DFT results

DFT (r2SCAN) run on trigonal InRhTe₂ (space group P3̄m1) finished: phonon-limited resistivity at 300 K = 39.1 μΩ cm
r2SCAN+rVV10 run on orthorhombic GaOBr (gallium oxybromide) (space group Pmmn) (remark: without LO-TO splitting) finished: top optical phonon = 727 cm-1
r2SCAN+rVV10 run on orthorhombic Al₅AsO₉ (space group Cmc2₁) finished: energy of formation = -2.99 eV/atom
r2SCAN+rVV10 run on tetragonal LiAlGe₂As₄ (space group I4̄) finished: computed band gap = 0.96 eV